First-principles data

| Crystal | Case | Theory | Remark | Result |
|---|---|---|---|---|
| amorphous HfO2 surface at a coverage of 6.7 OH per nm² | Cl atom (bonded to Ti; accepting 3 H bonds from O; one of 3 alike) of intact adsorbed TiCl4, coverage 0.84 × 10¹⁴ cm⁻² | PBEsol ΔSCF on r2SCAN+rVV10 geometries | not checked against measurements; one small patch, and a learned potential made the glass; a bond of the surface opens | Cl 2p3/2 core-level shift with respect to Ti-bound Cl in gaseous TiCl4 -3.14 eV |
| Mo(110), with half a layer of O in threefold hollows (2×1) | Cl atom (bonded to Mo; Cl-Mo 2.26 Å) of intact adsorbed MoCl5, coverage 0.89 per nm² | RPBE ΔSCF on r2SCAN+rVV10 geometries | not checked against measurements; partly dissociated, with a bond stretched by over 18%; at best metastable, as a reacted form is lower; a charge-transfer final state, so the main line may lie higher | Cl 2p3/2 binding energy shift relative to Cl bonded to H in gas-phase HCl (work function of the adsorbate-free surface added) -4.49 eV |
| bare Cu(111) | Cl atom (bonded to Hf) of intact adsorbed HfCp2Cl2, coverage 1.14 per nm² | PBEsol ΔSCF on r2SCAN+rVV10 geometries | not checked against measurements; the hole is probably overscreened in this small cell; a charge-transfer final state, so the main line may lie higher | core-level Cl 2p3/2 binding-energy shift (relative to Cl bonded to Hf in gaseous HfCp2Cl2, after adding the adsorbate-free surface's work function) -0.34 eV |
| bare C54-TiSi2(001) | Cl atom (bonded to Al, and to Ti of the surface) of intact adsorbed AlMe2Cl, coverage 0.64 per nm² | RPBE ΔSCF on r2SCAN+rVV10 geometries | not checked against measurements; the thin slab distorts; the surface is metastable, as it has a lower form; at best metastable, as a reacted form is lower | core-level Cl 2p3/2 binding-energy shift (relative to Cl bonded to Al in gaseous AlMe2Cl, after adding the adsorbate-free surface's work function) -2.23 eV |